Computed values

When the (100) surface of KCO2H (Cmcm) (8.8 Å film) is calculated with SCAN, the ionization energy is 7.13 eV.
When the (100) surface plane of YSc2N3 (yttrium scandium nitride) (Cmcm, No. 63) (17.1 Å thin film) is calculated with HSE06, the ionization energy is 3.86 eV.